Computed values

gas-phase ion-pair formation e⁻ + AlCl3(SMe2) → AlCl3⁻ + Me2S⁺ + e⁻; r²SCAN-D4//ωB97X-D3(BJ) (remark: not checked against measurements); thermochemical threshold at 0 K 8.21 eV
Ta(CH3OH)(CH3O)N(ads) on nitrogen-terminated ε-TaN(10-11); optB88-vdW//rev-vdW-DF2 (remark: the same calculation in rev-vdW-DF2 missed its lab check); formation energy with Ta(s), CH4(g), H2O(g), NH3(g) and H2(g) as reference species -2.27 eV
bare Si(100), with buckled dimers (p(2×2)), surface Si atom (bonded to 3 Si, and to C of the adsorbate; 0.4 Å below the adsorbate-free surface's top heavy atom) beside intact adsorbed acetone, coverage 0.85 per nm²; PBEsol ΔSCF on r²SCAN+rVV10 geometries; Si 2p3/2 core ionization energy (relative to the vacuum level of the surface with no adsorbate, calibrated using one experimental peak) 104.30 eV; binding energy offset of the silicon 2p3/2 photoemission peak from the substrate's own peak -0.04 eV
gas-phase reaction CoCl2(NCMe) → CoCl2 + MeCN, NCMe: acetonitrile; ωB97M-V//PBE0-D3(BJ) (remark: this method missed its lab check); DH_298 (bond dissociation enthalpy) 75.1 kJ/mol; ΔrG (298 K, 1 bar) 45 kJ/mol; ΔrG (500 K, 1 bar) 22 kJ/mol; ΔrG (700 K, 1 bar) -2 kJ/mol
AlN with dual cation substitution by Li (16.7%) and V (16.7%) in the layered-hexagonal (h-BN-type) phase, layers held planar, fully relaxed Al32Li8V8N48 supercell, one special quasi-random structure; r²SCAN+rVV10 (remark: not checked against measurements; an electronic state is unsure); lattice parameter a 3.312 Å; lattice parameter c 4.141 Å
short-circuited Ru(0001)/Hf0.5Zr0.5O2(111)/Ru(0001) capacitor with a polar Pca2_1 film, 8 cation monolayers, chemically ordered, hcp Ru epitaxially strained to the ferroelectric, atomically sharp interfaces, monodomain, P referenced to the Fm-3m fluorite phase; TASK on r²SCAN+rVV10 geometries (remark: not checked against measurements); normal component of the electric field within the film (negative if directed against the polarisation) 1.1 MV/cm
isolated neutral C–Na atom pair, lowest state found, referenced to the free atoms; scalar-relativistic PBE0 (remark: not checked against measurements); pair potential V(r) at r = 0.7 Å 65.79 eV; pair potential V(r) at r = 0.8 Å 41.29 eV; pair potential V(r) at r = 0.9 Å 27.06 eV; pair potential V(r) at r = 1 Å 18.54 eV; pair potential V(r) at r = 1.1 Å 13.04 eV; pair potential V(r) at r = 1.2 Å 9.217 eV
monoclinic ZrO2 (P21/c), interstitial Zr, charge +3, spin 1/2, about C1 symmetry, nucleus: O with 4 Zr at 2.05 to 2.25 Å, 2.05 Å from the atom with the most spin; r²SCAN on HSE06 geometries; ¹⁷O CQ -1.45 MHz; site spin magnetisation (Voronoi-cell integration) 0.029 electrons
tantalum carbide (TaC) (Fm-3m), Ge diffusion by exchange with a vacancy, occupying the C lattice site, associated with a missing C atom; r2SCAN; Bader charge on Ge at the saddle point -0.84 e; transition-state germanium magnetic moment 0.0 Bohr magnetons; relaxation volume ΔV_rel at the transition state 15.3 Å3; shortest Ge–Ta separation in the transition-state geometry 2.21 Å; shortest Ge–C separation in the transition-state geometry 2.74 Å
Ti(C6H6)(NH2)* dissociation into Ti(C6H6)* and NH2* on the N/Ti-terminated TiN(100) surface; r²SCAN+rVV10//rev-vdW-DF2 (remark: this method puts whole depositions too far uphill); reaction energy with each species adsorbed separately 1.43 eV
H* on clean Ir(111), θ = 0.98 nm⁻²; r²SCAN+rVV10; surface deformation energy 0.05 eV; interaction energy (E_int) of the distorted fragments, adsorbate and surface -2.92 eV; non-local van der Waals contribution to the adsorption energy -0.04 eV; ZPE change on adsorption 0.18 eV; ω_max of the adsorbate (harmonic) 2192 1/cm
IrBr2 + O⁺ + 2e⁻ channel in the electron ionization of gas-phase IrOBr2; ωB97M-V//ωB97X-D3(BJ) (remark: not checked against measurements); thermochemical threshold at 0 K 17.83 eV